Simulation summary

Task: estimate the HISS result for an oxygen vacancy next to a zirconium vacancy in ordered Hf0.5Zr0.5O2 (Pc) (on the O site with 1 Hf + 2 Zr neighbours at a mean 2.11 Å, net spin 1 μB at charge -1 and 0 μB at charge -2) (remark: one charge is never the lowest (negative U); this method missed its lab check).
Answer: charge-state transition level (2−/−) referenced to the VBM 1.93 eV and charge-state transition level (2−/−) under the CBM 4.57 eV

Task: estimate the DFT-HSE06 result for a calcium atom occupying a gallium lattice site next to a cadmium atom occupying a gallium lattice site in gallium mononitride (GaN) (net spin 1 μB at charge -1 and 0 μB at charge -2, in a metastable form at charge -2) (remark: the pair isn't bound at some charges).
Answer: charge-state transition level (2−/−) referenced to the VBM 1.33 eV and charge-state transition level (2−/−) under the CBM 1.88 eV

Task: estimate the DD-r2SCAN result for P on C's site next to interstitial C in 4H-SiC (P63mc) (on the quasi-cubic site of C, net spin 1 μB at charge +2 and 0 μB at charge +1, in a metastable form at charge +1) (remark: the pair isn't bound at some charges).
Answer: charge-state transition level (+/2+) referenced to the VBM 1.38 eV and charge-state transition level (+/2+) under the CBM 2.12 eV